Calculated properties

Formula; Case; Functional; Remark; Molecular adsorption energy (negative if bound) [eV]
a-SiO₂ (4.1 OH/nm²); "(cyclopentadienyl)tris(dimethylamido)hafnium adsorbed on a full inhibitor layer of 1,3-dimethylimidazol-2-ylidene (bound by IMe + H* → C5H9N2*; 0.7 per nm²), surface cell area 1.45 nm²"; HSE06-D3(BJ)//r²SCAN+rVV10; "not checked against measurements; one patch of a glass that a learned potential made; the slab has a lower form"; -0.67